Relaxed structures from a DFT study of these cases, among others:
- the reaction Cr(NMe2)* + F* + HNMe2(g) → Cr(NMe2)2* + HF(g) at a top Cr atom (originally bonded to 5 F) on CrF3(01-12) at its fivefold site
- the reaction Cr(NMe2)2* + F* → Cr vacancy + CrF(NMe2)2(g) at a top Cr atom (originally bonded to 5 F) on CrF3(01-12) at its fivefold site
- the reaction Cr* + 3 F* → Cr vacancy + CrF3(g) at a top Cr atom (originally bonded to 5 F) on CrF3(01-12) at its fivefold site
- the reaction Cr* + 3 F* + 2 HNMe2(g) → Cr vacancy + CrF(NMe2)2(g) + 2 HF(g) at a top Cr atom (originally bonded to 5 F) on CrF3(01-12) at its fivefold site
- the vacancy left by removing a top Cr atom (originally bonded to 5 F) and 3 F on CrF3(01-12) at its fivefold site
- the etch reaction CrF3(s) + 2 HNMe2(g) → CrF(NMe2)2(g) + 2 HF(g) of bulk CrF3 (R-3c)
- the reaction Cr(NMe2)* + F* + Ga(NMe2)3(g) → Cr(NMe2)2* + GaF(NMe2)2(g) at a top Cr atom (originally bonded to 5 F) on CrF3(01-12) at its fivefold site
- the reaction Cr* + 3 F* + 2 Ga(NMe2)3(g) → Cr vacancy + CrF(NMe2)2(g) + 2 GaF(NMe2)2(g) at a top Cr atom (originally bonded to 5 F) on CrF3(01-12) at its fivefold site

They can include metastable forms and reference structures, such as a clean host or a free molecule. Learned potentials proposed many of the starting structures, and made any amorphous part.

A slab (C4Cr30F88H12N2, net moment 2 μB), relaxed in r2SCAN+rVV10 with the first 35 atoms held:
136
Lattice="11.023 0 0 0.7029 11.5167 0 0 0 30" pbc="T T F"
F 10.505 0.51 6
F 6.237 2.813 6
F 1.968 5.116 6
F 8.722 7.419 6
F 4.454 9.723 6
F 7.786 0.97 7.193
F 1.768 1.295 7.165
F 3.517 3.273 7.193
F 8.522 3.598 7.165
F 10.272 5.576 7.193
F 4.253 5.902 7.165
F 6.003 7.88 7.193
F 11.008 8.205 7.165
F 1.734 10.183 7.193
F 6.739 10.508 7.166
Cr 0.154 0.328 7.63
Cr 6.909 2.632 7.63
Cr 2.64 4.935 7.63
Cr 9.395 7.238 7.63
Cr 5.126 9.542 7.63
Cr 3.521 1.508 7.804
Cr 10.276 3.811 7.804
Cr 6.007 6.115 7.804
Cr 1.739 8.418 7.804
Cr 8.493 10.721 7.804
F 5.362 1.619 8.185
F 10.344 1.972 8.191
F 1.093 3.922 8.186
F 6.075 4.276 8.191
F 7.848 6.226 8.186
F 1.807 6.579 8.191
F 3.579 8.529 8.186
F 8.561 8.882 8.191
F 10.333 10.832 8.186
F 4.292 11.186 8.191
F 0.879 0.163 9.467
F 3.03 1.979 9.518
F 7.631 2.455 9.465
F 9.792 4.294 9.509
F 5.497 6.581 9.509
F 10.122 7.077 9.471
F 1.271 8.859 9.533
F 5.849 9.372 9.465
F 7.992 11.187 9.513
F 3.275 4.813 9.561
F 9.555 0.488 10.747
F 0.36 2.491 10.739
F 7.102 4.771 10.727
F 7.777 7.4 10.725
F 4.611 0.189 10.768
F 5.281 2.791 10.755
F 9.591 9.39 10.752
F 3.504 9.686 10.793
F 1.019 5.126 10.889
F 2.852 7.099 10.853
Cr 0.375 0.641 11.203
Cr 7.124 2.933 11.198
Cr 9.606 7.538 11.209
Cr 5.355 9.844 11.201
Cr 3.75 1.81 11.306
Cr 10.509 4.093 11.291
Cr 6.254 6.391 11.286
Cr 1.97 8.695 11.339
Cr 8.734 11.002 11.286
Cr 2.865 5.269 11.38
F 2.193 0.811 11.75
F 7.142 1.104 11.75
F 8.947 3.083 11.724
F 9.598 5.706 11.735
F 7.175 10.01 11.75
F 1.064 10.326 11.722
F 2.878 3.414 11.83
F 4.712 5.407 11.81
F 11.42 7.712 11.778
F 5.395 8.032 11.782
F 10.844 1.172 12.989
F 6.549 3.417 12.996
F 11.179 3.865 13.028
F 6.957 6.208 12.977
F 9.053 8.056 13.008
F 4.818 10.353 12.983
F 9.424 10.823 13.025
F 4.424 1.677 13.064
F 2.634 8.499 13.103
F 2.493 5.793 13.232
F 2.16 10.934 14.032
F 8.789 4.167 14.213
F 10.587 6.194 14.178
F 8.17 1.631 14.306
F 11.365 8.841 14.31
F 7.086 11.163 14.273
F 2.069 1.952 14.36
F 3.866 4.024 14.544
F 6.432 8.617 14.602
Cr 0.531 0.915 14.669
Cr 7.246 3.222 14.68
Cr 9.808 7.848 14.679
Cr 5.513 10.243 14.669
Cr 10.586 4.353 14.808
Cr 3.896 2.159 14.897
F 4.546 6.579 14.948
Cr 2.149 9.159 14.888
Cr 8.908 11.306 14.857
Cr 6.486 6.694 14.961
Cr 2.926 5.639 15.202
F 3.995 0.276 15.301
F 1.354 4.616 15.323
F 4.021 9.325 15.295
F 10.757 11.484 15.265
F 5.77 2.298 15.371
F 10.725 2.493 15.352
F 6.589 4.796 15.447
F 8.377 6.908 15.416
F 9.037 9.436 15.36
H 11.133 6.786 16.064
N 2.147 7.446 16.071
F 1.705 10.186 16.343
F 7.669 0.227 16.507
F 10.028 4.797 16.467
F 3.396 2.382 16.612
C 0.796 7.373 16.678
H 4.083 7.731 16.92
H 11.445 8.38 16.9
N 3.258 5.055 17.034
H 5.251 5.684 17.159
C 3.041 7.806 17.211
H 4.961 3.949 17.37
H 1.243 4.622 17.497
H 2.838 8.827 17.539
C 4.579 4.95 17.596
H 0.809 6.825 17.622
C 2.234 4.568 17.933
H 2.858 7.143 18.058
H 2.465 3.527 18.175
H 4.546 5.07 18.681
H 2.276 5.146 18.862

A slab (C4Cr30F88H12N2), relaxed in r2SCAN+rVV10 with the first 35 atoms held:
136
Lattice="11.023 0 0 0.7029 11.5167 0 0 0 30" pbc="T T F"
F 10.505 0.51 6
F 6.237 2.813 6
F 1.968 5.116 6
F 8.722 7.419 6
F 4.454 9.723 6
F 7.786 0.97 7.193
F 1.768 1.295 7.165
F 3.517 3.273 7.193
F 8.522 3.598 7.165
F 10.272 5.576 7.193
F 4.253 5.902 7.165
F 6.003 7.88 7.193
F 11.008 8.205 7.165
F 1.734 10.183 7.193
F 6.739 10.508 7.166
Cr 0.154 0.328 7.63
Cr 6.909 2.632 7.63
Cr 2.64 4.935 7.63
Cr 9.395 7.238 7.63
Cr 5.126 9.542 7.63
Cr 3.521 1.508 7.804
Cr 10.276 3.811 7.804
Cr 6.007 6.115 7.804
Cr 1.739 8.418 7.804
Cr 8.493 10.721 7.804
F 5.362 1.619 8.185
F 10.344 1.972 8.191
F 1.093 3.922 8.186
F 6.075 4.276 8.191
F 7.848 6.226 8.186
F 1.807 6.579 8.191
F 3.579 8.529 8.186
F 8.561 8.882 8.191
F 10.333 10.832 8.186
F 4.292 11.186 8.191
F 0.826 0.146 9.481
F 3.066 1.993 9.512
F 7.603 2.484 9.499
F 9.716 4.285 9.49
F 3.342 4.823 9.508
F 5.523 6.569 9.524
F 10.097 7.082 9.474
F 1.254 8.872 9.523
F 5.829 9.384 9.472
F 8.03 11.176 9.529
F 0.325 2.453 10.678
F 0.998 5.087 10.665
F 3.523 9.714 10.747
F 4.682 0.199 10.825
F 9.542 0.496 10.767
F 5.293 2.806 10.811
F 7.084 4.778 10.817
F 2.838 7.104 10.832
F 7.784 7.343 10.828
F 9.63 9.388 10.817
Cr 0.354 0.632 11.239
Cr 10.514 4.074 11.216
Cr 5.362 9.846 11.235
Cr 3.763 1.798 11.297
Cr 7.139 2.932 11.263
Cr 2.798 5.251 11.274
Cr 6.213 6.389 11.318
Cr 9.646 7.521 11.26
Cr 1.991 8.734 11.302
Cr 8.75 10.992 11.314
F 2.23 0.715 11.567
F 2.835 3.398 11.727
F 7.218 9.918 11.658
F 7.166 1.102 11.767
F 8.968 3.106 11.78
F 4.626 5.439 11.835
F 9.678 5.679 11.76
F 11.487 7.703 11.761
F 5.344 8.015 11.767
F 1.083 10.33 11.784
F 0.361 3.787 12.845
F 2.756 8.719 13.03
F 4.883 10.292 13.05
F 10.774 1.062 13.057
F 4.396 1.785 13.108
F 6.59 3.38 13.079
F 2.117 5.642 13.065
F 6.823 6.215 13.089
F 9.248 7.925 13.053
F 9.502 10.962 13.086
F 1.993 1.539 13.749
F 7.167 11.111 13.794
F 6.61 8.592 14.278
Cr 1.128 4.568 14.382
F 10.765 5.9 14.368
F 2.845 3.71 14.546
F 0.582 8.595 14.46
Cr 5.795 10.243 14.728
F 1.91 10.851 14.736
Cr 0.519 1.117 14.807
Cr 3.473 1.947 14.804
Cr 8.748 11.18 14.835
F 7.598 1.52 14.902
Cr 6.865 3.28 14.908
Cr 6.53 6.805 14.916
Cr 10.011 7.626 14.856
Cr 2.397 8.995 14.886
F 8.498 3.948 15.039
F 0.188 3.002 15.14
F 2.664 7.163 15.111
F 9.227 9.371 15.198
F 4.145 0.252 15.267
F 6.127 4.987 15.318
F 8.338 6.765 15.279
F 4.243 9.296 15.362
F 9.836 0.32 15.503
F 5.122 2.612 15.534
F 2.034 1.543 16.107
F 7.221 10.692 16.084
F 1.497 5.133 16.18
F 5.938 7.329 16.5
H 10.054 5.25 16.641
N 10.661 7.292 16.74
F 2.012 8.882 16.767
Cr 1.658 6.942 16.852
H 10.789 9.358 17.214
C 10.009 6.094 17.324
H 8.96 6.306 17.545
C 10.343 8.449 17.606
H 9.259 8.582 17.673
H 10.508 5.825 18.261
H 1.937 4.496 18.418
N 2.278 6.563 18.549
H 10.73 8.273 18.616
H 2.613 8.575 19.042
C 2.206 5.251 19.155
C 2.596 7.594 19.514
H 3.179 4.98 19.584
H 3.586 7.41 19.95
H 1.471 5.227 19.973
H 1.869 7.608 20.34

A slab (C4Cr30F88H12N2, net moment 1 μB), relaxed in r2SCAN+rVV10 with the first 35 atoms held:
136
Lattice="11.023 0 0 0.7029 11.5167 0 0 0 30" pbc="T T F"
F 10.505 0.51 6
F 6.237 2.813 6
F 1.968 5.116 6
F 8.722 7.419 6
F 4.454 9.723 6
F 7.786 0.97 7.193
F 1.768 1.295 7.165
F 3.517 3.273 7.193
F 8.522 3.598 7.165
F 10.272 5.576 7.193
F 4.253 5.902 7.165
F 6.003 7.88 7.193
F 11.008 8.205 7.165
F 1.734 10.183 7.193
F 6.739 10.508 7.166
Cr 0.154 0.328 7.63
Cr 6.909 2.632 7.63
Cr 2.64 4.935 7.63
Cr 9.395 7.238 7.63
Cr 5.126 9.542 7.63
Cr 3.521 1.508 7.804
Cr 10.276 3.811 7.804
Cr 6.007 6.115 7.804
Cr 1.739 8.418 7.804
Cr 8.493 10.721 7.804
F 5.362 1.619 8.185
F 10.344 1.972 8.191
F 1.093 3.922 8.186
F 6.075 4.276 8.191
F 7.848 6.226 8.186
F 1.807 6.579 8.191
F 3.579 8.529 8.186
F 8.561 8.882 8.191
F 10.333 10.832 8.186
F 4.292 11.186 8.191
F 0.831 0.149 9.48
F 3.066 1.998 9.514
F 7.595 2.483 9.506
F 9.718 4.286 9.491
F 3.349 4.822 9.508
F 5.515 6.569 9.521
F 10.095 7.074 9.482
F 1.239 8.881 9.514
F 5.835 9.39 9.475
F 8.005 11.181 9.52
F 0.335 2.46 10.685
F 1.006 5.096 10.662
F 3.521 9.712 10.742
F 4.68 0.212 10.805
F 9.547 0.493 10.754
F 5.298 2.808 10.822
F 7.084 4.774 10.819
F 2.833 7.107 10.815
F 7.784 7.352 10.817
F 9.602 9.37 10.773
Cr 0.352 0.633 11.234
Cr 10.522 4.081 11.209
Cr 5.365 9.862 11.248
Cr 3.768 1.801 11.296
Cr 7.143 2.926 11.289
Cr 2.808 5.257 11.266
Cr 6.217 6.392 11.307
Cr 9.638 7.526 11.26
Cr 1.986 8.738 11.278
Cr 8.744 10.984 11.298
F 2.228 0.718 11.575
F 2.846 3.411 11.734
F 7.204 9.972 11.746
F 7.18 1.092 11.802
F 8.987 3.114 11.79
F 4.627 5.452 11.842
F 9.685 5.683 11.771
F 11.479 7.713 11.757
F 5.349 8.019 11.761
F 1.082 10.329 11.776
F 0.375 3.817 12.85
F 2.732 8.694 13.016
F 4.912 10.342 13.023
F 9.51 10.819 13.007
F 10.775 1.069 13.065
F 4.428 1.81 13.105
F 6.668 3.37 13.097
F 2.128 5.665 13.068
F 6.867 6.22 13.06
F 9.227 7.925 13.076
F 2.021 1.671 13.707
F 7.224 11.12 14.238
F 6.507 8.531 14.273
Cr 1.149 4.599 14.375
F 10.743 5.921 14.395
F 11.493 8.621 14.433
F 2.882 3.767 14.61
F 1.957 10.898 14.619
F 7.949 1.654 14.693
Cr 0.59 1.174 14.785
Cr 3.511 1.966 14.784
Cr 2.295 9.03 14.825
Cr 5.695 10.168 14.83
Cr 9.014 11.283 14.846
Cr 6.443 6.758 14.878
Cr 9.917 7.65 14.876
Cr 6.889 3.198 15.02
F 11.205 3.058 15.138
F 2.525 7.176 15.131
F 4.027 0.24 15.237
F 6.105 4.917 15.191
F 8.269 6.723 15.274
F 4.085 9.243 15.326
F 9.2 9.387 15.323
F 5.224 2.495 15.549
F 10.046 0.356 15.584
F 2.039 1.586 16.085
F 1.448 5.188 16.202
F 5.666 7.161 16.411
F 6.461 10.111 16.455
F 7.712 3.418 16.577
H 10.036 5.184 16.642
F 1.799 8.928 16.701
Cr 1.493 7.011 16.776
N 10.538 7.255 16.814
C 9.91 6.013 17.332
H 10.646 9.289 17.417
H 8.842 6.174 17.488
C 10.163 8.364 17.72
H 9.079 8.506 17.698
H 10.362 5.749 18.292
H 1.777 4.628 18.398
N 1.988 6.715 18.51
H 10.462 8.117 18.743
H 2.297 8.749 18.932
C 2.04 5.401 19.116
C 2.337 7.781 19.426
H 3.049 5.203 19.492
H 3.352 7.626 19.809
H 1.35 5.346 19.969
H 1.652 7.787 20.285

A slab (C4Cr30F88H12N2), relaxed in r2SCAN+rVV10 with the first 35 atoms held:
136
Lattice="11.023 0 0 0.7029 11.5167 0 0 0 30" pbc="T T F"
F 10.505 0.51 6
F 6.237 2.813 6
F 1.968 5.116 6
F 8.722 7.419 6
F 4.454 9.723 6
F 7.786 0.97 7.193
F 1.768 1.295 7.165
F 3.517 3.273 7.193
F 8.522 3.598 7.165
F 10.272 5.576 7.193
F 4.253 5.902 7.165
F 6.003 7.88 7.193
F 11.008 8.205 7.165
F 1.734 10.183 7.193
F 6.739 10.508 7.166
Cr 0.154 0.328 7.63
Cr 6.909 2.632 7.63
Cr 2.64 4.935 7.63
Cr 9.395 7.238 7.63
Cr 5.126 9.542 7.63
Cr 3.521 1.508 7.804
Cr 10.276 3.811 7.804
Cr 6.007 6.115 7.804
Cr 1.739 8.418 7.804
Cr 8.493 10.721 7.804
F 5.362 1.619 8.185
F 10.344 1.972 8.191
F 1.093 3.922 8.186
F 6.075 4.276 8.191
F 7.848 6.226 8.186
F 1.807 6.579 8.191
F 3.579 8.529 8.186
F 8.561 8.882 8.191
F 10.333 10.832 8.186
F 4.292 11.186 8.191
F 7.628 2.426 9.444
F 0.847 0.145 9.469
F 3.128 1.99 9.549
F 9.71 4.319 9.468
F 3.308 4.831 9.537
F 5.524 6.569 9.523
F 10.098 7.088 9.483
F 1.259 8.87 9.522
F 5.816 9.401 9.483
F 8.028 11.146 9.536
F 0.341 2.454 10.622
F 7.108 4.768 10.728
F 0.993 5.101 10.696
F 9.537 0.465 10.772
F 7.771 7.341 10.818
F 3.511 9.7 10.839
F 4.672 0.208 10.891
F 5.306 2.819 10.861
F 2.804 7.093 10.886
F 9.594 9.366 10.867
Cr 0.347 0.64 11.214
Cr 7.187 2.923 11.189
Cr 10.516 4.059 11.185
Cr 9.617 7.498 11.246
Cr 3.786 1.819 11.335
Cr 2.78 5.248 11.328
Cr 6.222 6.352 11.325
Cr 1.948 8.723 11.332
Cr 5.367 9.829 11.263
Cr 8.724 10.991 11.351
F 2.221 0.805 11.581
F 9.008 3.029 11.669
F 7.127 1.106 11.752
F 2.849 3.388 11.767
F 4.627 5.419 11.808
F 9.658 5.661 11.752
F 11.425 7.7 11.785
F 5.367 7.995 11.757
F 7.198 9.956 11.758
F 1.064 10.346 11.77
F 0.251 3.701 12.827
F 10.759 1.045 13.018
F 6.861 3.464 12.967
F 2.051 5.55 13.139
F 6.896 6.114 13.064
F 9.153 7.882 13.091
F 2.505 8.633 13.095
F 5.009 10.308 13.069
F 9.275 10.935 13.15
F 4.516 1.95 13.373
F 2.062 0.774 13.909
Cr 0.991 4.444 14.428
F 4.97 4.723 14.373
Cr 5.941 3.026 14.513
F 2.539 3.274 14.472
F 10.344 5.639 14.528
F 5.631 7.898 14.482
F 7.204 10.073 14.589
F 7.001 1.399 14.694
F 0.51 7.791 14.735
Cr 0.366 0.914 14.802
Cr 9.714 7.45 14.786
F 1.088 10.504 14.838
Cr 5.378 9.788 14.874
Cr 3.314 1.612 14.989
Cr 6.262 6.085 14.963
Cr 2.069 8.824 15.027
F 11.155 2.809 15.128
F 3.531 9.938 15.088
Cr 8.703 11.154 15.054
F 3.227 7.309 15.251
F 9.486 9.272 15.344
F 4.458 0.119 15.362
F 7.028 4.298 15.43
F 7.993 6.912 15.37
F 9.613 0.67 15.454
F 4.722 2.55 15.907
F 1.527 5.141 15.989
F 1.889 1.208 16.204
H 3.883 4.942 16.566
F 5.263 9.149 16.686
N 5.488 6.31 16.814
F 8.211 11.205 16.75
Cr 3.995 7.741 17.009
N 2.17 8.754 17.025
H 1.181 6.882 17.129
C 4.688 5.158 17.27
H 2.952 10.686 17.339
H 5.303 4.263 17.388
H 7.07 7.5 17.559
C 1.173 7.855 17.625
H 11.19 8.295 17.553
H 7.314 5.742 17.741
C 2.187 10.03 17.744
H 1.215 10.532 17.674
C 6.58 6.554 17.779
H 4.263 5.384 18.256
H 1.395 7.715 18.688
H 6.164 6.608 18.787
F 4.103 7.763 18.798
H 2.408 9.846 18.8

A molecule (C4CrFH12N2, net moment 3 μB), relaxed in r2SCAN+rVV10:
20
C4CrFH12N2
Cr 0.337 -0.912 0.761
F 0.82 -2.235 1.855
N -1.316 -0.138 0.892
C -2.451 -0.557 0.102
C -1.572 1.072 1.64
H -2.221 -1.467 -0.455
H -2.751 0.218 -0.617
H -3.319 -0.768 0.742
H -0.693 1.364 2.218
H -2.403 0.931 2.344
H -1.839 1.908 0.977
N 1.477 -0.293 -0.53
C 1.459 -0.764 -1.896
C 2.345 0.848 -0.344
H 2.46 -1.083 -2.215
H 1.125 0.021 -2.59
H 0.788 -1.619 -2.002
H 3.383 0.597 -0.599
H 2.329 1.182 0.695
H 2.043 1.693 -0.98
